{"compound": "ordered HfSe₁.₅Te₀.₅", "space_group": "P3m1", "system": "As_Se (site 3 of 3), 1 in every 12 substituted", "method": "DFT-LDA", "remark": "doubtful: it includes the strain energy of another functional's geometry", "substitutional energy [eV]": 1.8}
{"compound": "Ga₃N₂P", "space_group": "P3m1", "system": "Ge_Ga (site 3 of 6), 1 in every 18 substituted", "method": "DFT (PBEsol)", "substitutional energy [eV]": 1.0}
{"compound": "GeSb2Te4", "space_group": "R3m", "system": "S substituting for Te (next to 3 Sb), 1 in 16", "method": "PET-OMat-S (machine-learned potential)", "substitutional energy [eV]": 0.0}
{"compound": "HgIn", "space_group": "R3̄m", "system": "Zn_In, +2.4% biaxial strain in the (0001) plane, 1/16 doping", "method": "DFT (PBEsol)", "substitutional energy [eV]": 0.4}
{"compound": "rock-salt ZnO", "space_group": "Fm3̄m", "system": "Al_Zn, 1 in every 16 substituted", "method": "r2SCAN meta-GGA", "remark": "doubtful", "substitutional energy [eV]": -2.1}
{"compound": "Sn₂Si₃C₄Ge", "space_group": "Cm", "system": "P_C (site 3 of 4), 1 in every 12 substituted", "method": "SevenNet-0 (machine-learned potential)", "substitutional energy [eV]": -1.0}
{"compound": "SrAuSi₃", "space_group": "I4mm", "system": "Ge_Si (5-fold site), 1 in every 15 substituted", "method": "PET-MAD-S 1.6 (machine-learned potential)", "substitutional energy [eV]": 0.0}
{"compound": "In4As3P", "space_group": "P-43m", "system": "Ge substituting for As, 1 in 12", "method": "PET-OMAD-S (machine-learned potential)", "substitutional energy [eV]": 1.1}
{"compound": "Ga4AsN3", "space_group": "P-43m", "system": "Al substituting for Ga, 1 in 16", "method": "DFT (PBEsol)", "substitutional energy [eV]": -1.3}
{"compound": "GaAlAsSb", "space_group": "Pmm2", "system": "Pb_Ga, 1 in every 8 substituted", "method": "MACE-MPA-0 (machine-learned potential)", "substitutional energy [eV]": 1.0}
{"compound": "KGaF₄", "space_group": "I4̄m2", "system": "Zn_Ga, 1 in every 5 substituted", "method": "r2SCAN meta-GGA", "remark": "doubtful", "substitutional energy [eV]": 4.1}
{"compound": "SrAgAs", "space_group": "P63/mmc", "system": "Mg substituting for Ag, 1 in 8", "method": "DFT (PBE)", "remark": "doubtful: it includes the strain energy of another functional's geometry", "substitutional energy [eV]": 0.4}